Simulation summary

| Formula | System | Method | Remark | Et − Ev (+1/0), Al0.25Ga0.75N [eV] |
|---|---|---|---|---|
| interstitial oxygen close to the interface between Al2O3 and Al0.25Ga0.75N(0001) | 0.9 Å into the amorphous Al2O3 from interface 1, the Ga face, (0001), of Al0.25Ga0.75N against Al2O3, bonded to 3 Al at charge +1, bonded to 3 Al at charge -2 | TASK | one site in one model; one charge is only metastable; the glass itself may hold the carrier; the defect moves or rebonds away from this site; its depth differs with its charge; the same calculation in HSE06 missed its lab check | -0.10 |